{"compound": "hexagonal tantalum diboride", "space_group": "P6/mmm, hexagonal", "system": "V_Ta–C complex, C in a 3B shell, host B pushed off the lattice, vacancy formation included, source CH4, product H2, removed Ta as the pure element", "method": "PBEsol on rescaled r2SCAN geometries", "remark": "not checked against measurements; the real crystal is probably full of vacancies, unlike this ideal one", "solution energy (without zero-point energy) [eV]": 6.45, "solution energy (with zero-point energy from r2SCAN) [eV]": 5.93}
{"compound": "cubic ScAl intermetallic", "space_group": "Pm-3m, cubic", "system": "indium atom occupying a scandium lattice site", "method": "RPBE on r2SCAN geometries", "remark": "not checked against measurements", "solution energy (against bulk In and bulk Sc) [eV]": 1.30}
{"compound": "hexagonal palladium silicide", "space_group": "P-62m, hexagonal", "system": "osmium atom occupying a palladium lattice site, most stable of the symmetry-inequivalent sites", "method": "optB86b-vdW on r2SCAN geometries", "remark": "not checked against measurements", "solution energy (against bulk Os and bulk Pd) [eV]": 1.55}
{"compound": "cubic RuTi intermetallic", "space_group": "Pm-3m, cubic", "system": "interstitial carbon, energetically preferred site, C with 2 Ru and 4 Ti neighbors, CH4 as the C source, H2 released", "method": "r2SCAN+rVV10 on rescaled r2SCAN geometries", "remark": "not checked against measurements", "solution energy (without zero-point energy) [eV]": 2.74, "solution energy (with zero-point energy from r2SCAN) [eV]": 2.19}
{"compound": "hexagonal niobium diboride", "space_group": "P6/mmm, hexagonal", "system": "rhodium atom occupying a niobium lattice site", "method": "DFT-r2SCAN", "remark": "not checked against measurements; the ideal crystal is unstable in this method", "solution energy (against bulk Rh and bulk Nb) [eV]": 2.34}
{"compound": "tetragonal titanium aluminum nitride TiAlN2", "space_group": "I41/amd, tetragonal", "system": "magnesium atom occupying a titanium lattice site, atomically ordered alloy", "method": "optB86b-vdW on r2SCAN geometries", "remark": "not checked against measurements", "solution energy (against bulk Mg and bulk Ti) [eV]": 1.03}
{"compound": "an extra Mo atom in amorphous MgAl2O4", "system": "charge +1, Fermi level at mid-gap, mean over cells' lowest sites", "method": "DD-PBE0 on r2SCAN geometries", "remark": "not checked against measurements; a learned potential made the glass", "solution energy (against a free Mo atom) [eV]": -1.92}
{"compound": "orthorhombic titanium disilicide", "space_group": "Cmcm, orthorhombic", "system": "zinc atom occupying a silicon lattice site, lowest of the nonequivalent sites, elemental-reference or zero-vacancy-energy bounds for the rich limits, equilibrium with other compounds disregarded", "method": "optB86b-vdW on r2SCAN geometries", "remark": "not checked against measurements", "solution energy (Ti-rich, Zn from bulk Zn) [eV]": -0.73, "solution energy (Si-rich, Zn from bulk Zn) [eV]": 0.12}
{"compound": "low-density a-SiO2", "system": "one NO molecule, at the minimum-energy site of one simulation cell, centre 3.11 Å from the closest atom of the guest-free glass, closest contact N···O = 2.94 Å", "method": "PBE0-D3(BJ) on r2SCAN+rVV10 geometries", "remark": "not checked against measurements; the glass is a bond-switching model; the search can miss sites where the gas takes an electron or reacts", "solution energy (from the free gas, negative if bound) [eV]": -0.27}
{"compound": "orthorhombic titanium monosilicide", "space_group": "Pnma, orthorhombic", "system": "aluminum atom occupying a titanium lattice site, rich limits from the elemental reference phases or the onset of spontaneous vacancy formation, neglecting secondary compound phases", "method": "optB86b-vdW on r2SCAN geometries", "remark": "not checked against measurements", "solution energy (Ti-rich, Al from bulk Al) [eV]": 2.74, "solution energy (Si-rich, Al from bulk Al) [eV]": 1.19}
{"compound": "hexagonal titanium aluminum nitride Ti2AlN", "space_group": "P63/mmc, hexagonal", "system": "manganese atom occupying a titanium lattice site", "method": "PBEsol on r2SCAN geometries", "remark": "not checked against measurements", "solution energy (against bulk Mn and bulk Ti) [eV]": 2.06}
{"compound": "tetragonal ditungsten nitride", "space_group": "I41/amd, tetragonal", "system": "zirconium atom occupying a tungsten lattice site", "method": "DFT-r2SCAN", "remark": "not checked against measurements; the host's order may not be its lowest; the ideal crystal is unstable in this method", "solution energy (against bulk Zr and bulk W) [eV]": -2.27}
{"compound": "cubic Mo3Al intermetallic", "space_group": "Pm-3n, cubic", "system": "lithium atom occupying a molybdenum lattice site", "method": "RPBE on r2SCAN geometries", "remark": "not checked against measurements", "solution energy (against bulk Li and bulk Mo) [eV]": 1.69}
{"compound": "cubic tantalum carbide", "space_group": "Fm-3m, cubic", "system": "interstitial magnesium", "method": "DFT-r2SCAN", "remark": "not checked against measurements", "solution energy (against bulk Mg) [eV]": 9.72}
{"compound": "single interstitial Tl atom in a-Al2O3", "system": "charge state +3, E_F at midgap, averaged over the lowest-energy site of each cell", "method": "HSE06 on r2SCAN geometries", "remark": "not checked against measurements; a learned potential made the glass", "solution energy (against a free Tl atom) [eV]": 2.39}
{"compound": "an extra Rh atom in amorphous SrTiO3", "system": "charge +1, Fermi level at mid-gap, mean over cells' lowest sites", "method": "r2SCAN+rVV10 on r2SCAN geometries", "remark": "not checked against measurements; a learned potential made the glass", "solution energy (against bulk Rh) [eV]": 1.27, "solution energy (against a free Rh atom) [eV]": -4.52}
{"compound": "hexagonal titanium diboride", "space_group": "P6/mmm, hexagonal", "system": "calcium atom occupying a titanium lattice site, rich limits from the elemental reference phases or the onset of spontaneous vacancy formation, neglecting secondary compound phases", "method": "PBEsol on r2SCAN geometries", "remark": "not checked against measurements; may not be converged with the cell's size", "solution energy (Ti-rich, Ca from bulk Ca) [eV]": 4.09, "solution energy (B-rich, Ca from bulk Ca) [eV]": 0.70}
{"compound": "trigonal tantalum hemicarbide", "space_group": "P-3m1, trigonal", "system": "V_Ta–Cl complex, Cl with 3 Ta and 3 C neighbors, incl. Ta vacancy formation, μ_Cl from HCl with H2 as product, μ_Ta from pure Ta", "method": "DFT-r2SCAN", "remark": "not checked against measurements", "solution energy (without zero-point energy) [eV]": 5.08, "solution energy (with zero-point energy) [eV]": 5.09}
{"compound": "cubic titanium nitride", "space_group": "Fm-3m, cubic", "system": "potassium atom occupying a titanium lattice site, rich limits from the elemental reference phases or the onset of spontaneous vacancy formation, neglecting secondary compound phases", "method": "PBEsol on r2SCAN geometries", "remark": "not checked against measurements", "solution energy (Ti-rich, K from bulk K) [eV]": 6.04, "solution energy (N-rich, K from bulk K) [eV]": 3.50}
{"compound": "cubic purple plague", "space_group": "Fm-3m, cubic", "system": "silver atom occupying a gold lattice site", "method": "optB86b-vdW on r2SCAN geometries", "remark": "not checked against measurements", "solution energy (against bulk Ag and bulk Au) [eV]": 1.29}
{"compound": "MoP", "space_group": "P-6m2", "system": "In on P's site, rich limits set by the pure elements or spontaneous vacancies, ignoring other compounds", "method": "PBEsol on r2SCAN geometries", "remark": "not checked against measurements", "solution energy (Mo-rich, In from bulk In) [eV]": 2.09, "solution energy (P-rich, In from bulk In) [eV]": 3.61}
{"compound": "cubic platinum dialuminide", "space_group": "Fm-3m, cubic", "system": "germanium atom occupying a platinum lattice site", "method": "optB86b-vdW on r2SCAN geometries", "remark": "not checked against measurements", "solution energy (against bulk Ge and bulk Pt) [eV]": 1.93}
{"compound": "tetragonal Ru2Al3 intermetallic", "space_group": "I4/mmm, tetragonal", "system": "V_Al–B complex, B at V_Al, lowest-energy of the inequivalent Al sites, CN = 4 Ru + 1 Al, E_f of V_Al included, μ_B from α-rhombohedral B, μ_Al from pure Al", "method": "RPBE on rescaled r2SCAN geometries", "remark": "not checked against measurements", "solution energy (without zero-point energy) [eV]": 1.15}
{"compound": "hexagonal tantalum disilicide", "space_group": "P6222, hexagonal", "system": "V_Si–Cl complex, Cl neighboring 5 Ta and 7 Si, vacancy creation included, reference states: Cl2(g) for added Cl, elemental silicon for removed Si", "method": "DFT-r2SCAN", "remark": "not checked against measurements", "solution energy (without zero-point energy) [eV]": 2.87, "solution energy (with zero-point energy) [eV]": 2.90}
{"compound": "Mo", "space_group": "Im-3m", "system": "I trapped at a vacancy, I next to 14 Mo, including the vacancy's formation, I taken from I2 gas", "method": "DFT-r2SCAN", "remark": "not checked against measurements", "solution energy (without zero-point energy) [eV]": 3.57, "solution energy (with zero-point energy) [eV]": 3.59}
{"compound": "an extra Be atom in amorphous Ti37Al27C36", "system": "relaxed from the largest voids, mean over sites", "method": "PBEsol on r2SCAN geometries", "remark": "not checked against measurements; a learned potential made the glass; the glass settled further at some sites", "solution energy (against bulk Be) [eV]": -0.02}
{"compound": "amorphous ZrSiO4", "system": "one H2 molecule, at one cell's lowest site, centred 2.81 Å from the nearest atom of the undisturbed glass, closest contact H to O 2.61 Å", "method": "r2SCAN+rVV10", "remark": "not checked against measurements; a learned potential made the glass", "solution energy (from the free gas, negative if bound) [eV]": -0.13, "zero-point correction to the solution energy [eV]": 0.07}
{"compound": "IrSi", "space_group": "Pnma", "system": "Ni on Ir's site, rich limits set by the pure elements or spontaneous vacancies, ignoring other compounds", "method": "DFT-r2SCAN", "remark": "not checked against measurements", "solution energy (Ir-rich, Ni from bulk Ni) [eV]": 0.18, "solution energy (Si-rich, Ni from bulk Ni) [eV]": -1.28}
{"compound": "trigonal divanadium nitride", "space_group": "P-31m, trigonal", "system": "tantalum atom occupying a vanadium lattice site, rich limits from the elemental reference phases or the onset of spontaneous vacancy formation, neglecting secondary compound phases", "method": "optB86b-vdW on r2SCAN geometries", "remark": "not checked against measurements", "solution energy (V-rich, Ta from bulk Ta) [eV]": 0.46, "solution energy (N-rich, Ta from bulk Ta) [eV]": -1.19}
{"compound": "single interstitial Ni atom in a-HfAl2O5", "system": "charge state -1, E_F at midgap, averaged over the lowest-energy site of each cell", "method": "r2SCAN+rVV10 on r2SCAN geometries", "remark": "not checked against measurements; a learned potential made the glass; the glass settled further in some cells", "solution energy (against bulk Ni) [eV]": 3.22, "solution energy (against a free Ni atom) [eV]": -1.63}
{"compound": "cubic titanium carbide", "space_group": "Fm-3m, cubic", "system": "interstitial chlorine, lowest-energy site, Cl kicks out C and occupies its site, Cl coordinated by 6 Ti and 4 C, host C displaced off-lattice, Cl referenced to HCl with H2 as by-product", "method": "DFT-r2SCAN", "remark": "not checked against measurements; the lowest interstitial has a host atom off its site, which may take a high barrier to reach", "solution energy (without zero-point energy) [eV]": 4.67, "solution energy (with zero-point energy) [eV]": 4.69}
{"compound": "tetragonal niobium nitride Nb4N3", "space_group": "I4/mmm, tetragonal", "system": "iridium atom occupying a niobium lattice site, most stable of the symmetry-inequivalent sites", "method": "PBEsol on r2SCAN geometries", "remark": "not checked against measurements", "solution energy (against bulk Ir and bulk Nb) [eV]": 3.18}